First-principles data

[r2SCAN+rVV10//rev-vdW-DF2] CH2CNHCH2 adsorbed on Co/Si-terminated CoSi(100) (remark: the same calculation in rev-vdW-DF2 missed its lab check; the slab's lower magnetic state isn't used): energy of formation from CH4(g), NH3(g) and H2(g) = 3.43 eV